Computed values

| Formula | Symmetry | System | Theory | Remark | Result |
|---|---|---|---|---|---|
| Al2Mg3N4 | C2/c | +2.4% [100] uniaxial strain, lateral dimensions fixed | DFT (PBEsol) | - | electron band mass 0.26 m0 |
| 4H-SiC | P63mc | (0001) plane strained biaxially by +0.5% | PET-OMat-S (machine-learned potential) | - | E_strain 0.938 meV/atom; avg. in-plane stress (+ = tension) 2.835 GPa |
| In3PAsSb | P3m1 | - | DFT-LDA | doubtful | G_Hill 24.56 GPa; Hill-averaged Young's modulus 64.39 GPa; single-crystal elastic constant C11 91.77 GPa; single-crystal elastic constant C12 43.51 GPa; single-crystal elastic constant C13 33.04 GPa; single-crystal elastic constant C33 107.5 GPa |
| Zn2Ga | I4/mmm | - | LAK | doubtful: the k-mesh, or the interpolation on it, may be too coarse | DOS within ~0.2 eV of EF 0.258 states/eV per atom |
| GaInPAs | R3m | (0001) plane strained biaxially by +1.2% | PET-MAD-S 1.6 (machine-learned potential) | - | lowest ω_opt(Γ) (< 0 if imaginary) 60.91 cm⁻¹ |
| TiNi2MnO6 | R3 | - | DFT (PBEsol) | - | lattice parameter a 4.905 Å; c 13.51 Å; density 5.595 g/cm^3; mean nearest-neighbor separation 1.888 Å |
| MoTiN2 | P63/mmc | - | DFT (PBEsol) | - | DOS within ~0.4 eV of EF 0.541 states/eV per atom |
| GeSiO4 | P21/c | +1.2% biaxial strain in the (010) plane | DFT (PBE) | - | V/N 9.0 Å3/atom |